{"formula": "CH3C(CH)(O)C(CH)CH2* dissociation into CH3C(O)C(CH)CH2* and CH* on Ru(10-11)", "xc": "optB88-vdW//rev-vdW-DF2", "remark": "the same calculation in rev-vdW-DF2 missed its lab check", "activation barrier from the adsorbed reactant [eV]": 0.59}
{"formula": "the reaction Ti(CH3NCH2)(N(CH3)2)2(Cp)* → Ti(N(CH3)2)2(Cp)* + CH3NCH2* on N/Ti-terminated TiN(100)", "xc": "optB88-vdW//rev-vdW-DF2", "remark": "the same calculation in rev-vdW-DF2 missed its lab check", "activation barrier from the adsorbed reactant [eV]": 1.53}
{"formula": "the reaction AlH2(N(CH3)3)* → AlH2* + N(CH3)3* on Rh(111)", "xc": "r²SCAN+rVV10//rev-vdW-DF2", "remark": "the same calculation in rev-vdW-DF2 missed its lab check; the slab's lower magnetic state isn't used", "activation barrier from the adsorbed reactant [eV]": 1.37}
{"formula": "CH2CH* → CH2C* + H* on Mo(110)", "xc": "optB88-vdW//rev-vdW-DF2", "remark": "the same calculation in rev-vdW-DF2 missed its lab check", "activation barrier from the adsorbed reactant [eV]": 0.69}
{"formula": "Rh(C2H5)F3* dissociation into RhF3* and C2H5* on the Al/Rh-terminated RhAl(110) surface", "xc": "optB88-vdW//rev-vdW-DF2", "remark": "the same calculation in rev-vdW-DF2 missed its lab check; the top lies below the separated reactants or products", "activation barrier from the adsorbed reactant [eV]": 1.25}
{"formula": "elementary step BH2OC(CF3)(CHC(CF3)(O))* → BHOC(CF3)(CHC(CF3)(O))* + H* over the Ir(211) slab", "xc": "optB88-vdW//rev-vdW-DF2", "remark": "the same calculation in rev-vdW-DF2 missed its lab check; a bond is so stretched that an adsorbate may be little more than its pieces; the barrier may be far too high, as the path may not begin at the reactant's lowest pose", "activation barrier from the adsorbed reactant [eV]": 0.42}
{"formula": "reaction CH2CH* → CH2* + CH* on Si/Ti-terminated C54-TiSi2(131) (axes a < b < c)", "xc": "r²SCAN+rVV10//rev-vdW-DF2", "remark": "the same calculation in rev-vdW-DF2 missed its lab check", "activation barrier from the adsorbed reactant [eV]": 1.32}
{"formula": "loss of one I atom from adsorbed SiH3I to the surface, forming SiH3* and I*, on Si-terminated TaSi2(10-12)", "xc": "rev-vdW-DF2", "remark": "this method missed its lab check; it probably has a faster way to split; the saddle is mainly another motion than the bond's breaking", "activation barrier from the adsorbed reactant [eV]": 0.13, "energy of the transition state relative to the gas-phase reactant [eV]": -0.29}
{"formula": "Al(CH3)Cl* → Al(CH3)* + Cl* on W(110)", "xc": "rev-vdW-DF2", "remark": "this method missed its lab check; a bond is so stretched that an adsorbate may be little more than its pieces", "activation barrier from the adsorbed reactant [eV]": 0.02}
{"formula": "the reaction Sc(cyclo[CCHCHCHCH])* → Sc* + cyclo[CCHCHCHCH]* on Al/Sc-terminated Al3Sc(111)", "xc": "rev-vdW-DF2", "remark": "this method missed its lab check; the saddle has no imaginary mode on a rigid slab; the program warned about an electronic state; a much lower path may exist; DFT didn't follow the whole path", "activation barrier from the adsorbed reactant [eV]": 1.77}
{"formula": "CH3C(CH2)CCH* → CH2C(CH2)CCH* + H* on Ru/Si-terminated RuSi(110) with the CsCl structure", "xc": "rev-vdW-DF2", "remark": "this method missed its lab check", "activation barrier from the adsorbed reactant [eV]": 1.31, "energy of the transition state relative to the gas-phase reactant [eV]": -1.18}
{"formula": "Ni(NO)* → Ni* + NO* on the Al/Ni-terminated (110) surface of NiAl", "xc": "optB88-vdW//rev-vdW-DF2", "remark": "the same calculation in rev-vdW-DF2 missed its lab check; an earlier saddle may be higher", "activation barrier from the adsorbed reactant [eV]": 0.68}
{"formula": "loss of one I atom from adsorbed SiCl2I2 to the surface, forming SiCl2I* and I*, on Si-terminated NiSi2(111)", "xc": "rev-vdW-DF2", "remark": "this method missed its lab check", "activation barrier from the adsorbed reactant [eV]": 0.35, "energy of the transition state relative to the gas-phase reactant [eV]": -0.25}
{"formula": "reaction Mo(N(CH3)2)2N* → Mo(N(CH3)2)N* + N(CH3)2* on Mo/N-terminated β-Mo2N(001)", "xc": "rev-vdW-DF2", "remark": "this method missed its lab check", "activation barrier from the adsorbed reactant [eV]": 1.54}
{"formula": "the reaction cyclo[CH2CH2CHCHCH]* → CpH* + H* on Si-terminated IrSi(011) (axes b < a < c)", "xc": "r²SCAN+rVV10//rev-vdW-DF2", "remark": "the same calculation in rev-vdW-DF2 missed its lab check", "activation barrier from the adsorbed reactant [eV]": 1.11}
{"formula": "the reaction CH2NH2* → CH2NH* + H* on Si-terminated CoSi2(111)", "xc": "r²SCAN+rVV10//rev-vdW-DF2", "remark": "the same calculation in rev-vdW-DF2 missed its lab check", "activation barrier from the adsorbed reactant [eV]": 1.11}
{"formula": "CHNH* → HCN* + H* on Ni(111)", "xc": "rev-vdW-DF2", "remark": "this method missed its lab check", "activation barrier from the adsorbed reactant [eV]": 1.19}
{"formula": "decomposition CH3N* → CH3* + N* over Ni-terminated δ-Ni2Si(100), indexed with b < a < c", "xc": "RPBE//rev-vdW-DF2", "activation barrier from the adsorbed reactant [eV]": 1.59}
{"formula": "the reaction Al(C2H5)I2* → Al(C2H5)I* + I* on Al-terminated γ-TiAl(110)", "xc": "rev-vdW-DF2", "remark": "this method missed its lab check", "activation barrier from the adsorbed reactant [eV]": 0.02, "energy of the transition state relative to the gas-phase reactant [eV]": -1.95}
{"formula": "the reaction cyclo[CH2CHCHCHCHCH]* → C6H6* + H* on Al-terminated RuAl(100)", "xc": "rev-vdW-DF2", "remark": "this method missed its lab check", "activation barrier from the adsorbed reactant [eV]": 0.96}
{"formula": "decomposition of adsorbed CHC to adsorbed CH and adsorbed atomic carbon on the Co(0001) surface", "xc": "rev-vdW-DF2", "remark": "this method missed its lab check", "activation barrier from the adsorbed reactant [eV]": 1.36}
{"formula": "the reaction SiBr3N(CH3)2* → SiBr2N(CH3)2* + Br* on Si-terminated hexagonal MoSi2(10-11)", "xc": "rev-vdW-DF2", "remark": "this method missed its lab check; the saddle is mainly another motion than the bond's breaking", "activation barrier from the adsorbed reactant [eV]": 0.62, "energy of the transition state relative to the gas-phase reactant [eV]": -0.11}
{"formula": "loss of one H atom from adsorbed CH3CH2C to the surface, forming CH3CHC* and H*, on Al-terminated Al3Ta(110)", "xc": "r²SCAN+rVV10//rev-vdW-DF2", "remark": "the same calculation in rev-vdW-DF2 missed its lab check", "activation barrier from the adsorbed reactant [eV]": 1.04}
{"formula": "reaction HiPr-amd* → iPr-amd* + H* on Al/Co-terminated CoAl(110)", "case": "HiPr-amd: N,N'-diisopropylacetamidine, iPr-amd: N,N'-diisopropylacetamidinate", "xc": "r²SCAN+rVV10//rev-vdW-DF2", "remark": "the same calculation in rev-vdW-DF2 missed its lab check; the program warned about an electronic state; the slab's lower magnetic state isn't used", "activation barrier from the adsorbed reactant [eV]": 0.69}
{"formula": "reaction star-C4* → CCC* + C* on Ni/Si-terminated NiSi(111)", "case": "star-C4: three bare carbon atoms around a fourth", "xc": "RPBE//rev-vdW-DF2", "remark": "the surface itself rearranges", "activation barrier from the adsorbed reactant [eV]": 1.41}